First-principles data

r²SCAN run on NaCl-type GaTe finished: electronic density of states near the Fermi level (within about 0.4 eV) = 0.350 states/eV per atom
HSE06 run on orthorhombic TaNbAsP (Imm2, no. 44) finished: electronic density of states near the Fermi level (within about 0.4 eV) = 0.132 states/eV per atom